DFT results

Q: What does PET-OMat-S (machine-learned potential) give for RuCoIrSi6 (Imm2, No. 44)?
A: The bulk elastic modulus is 168 GPa.

Task: estimate the DFT-LDA result for SiH (P-3m1, No. 164).
Answer: bulk elastic modulus 29 GPa